{"compound": "O-covered Ir(111) (0.25 ML, fcc sites, 2×2)", "system": "surface Ir atom (bonded to 9 Ir, and to Cl of the adsorbate; 1.2 Å below the adsorbate-free surface's top heavy atom; one of 3 alike) beside reacted SOCl2 (split into ClOS (on Ir and O) and Cl (on Ir)), adsorbate coverage of 0.98 per nm²", "method": "RPBE ΔSCF on r²SCAN+rVV10 geometries", "remark": "other products may be lower", "Ir 4f7/2 core-level binding energy (CLBE, Fermi-level reference, aligned to one measured peak) [eV]": 60.58, "Ir 4f7/2 binding energy shift relative to the substrate peak [eV]": -0.23}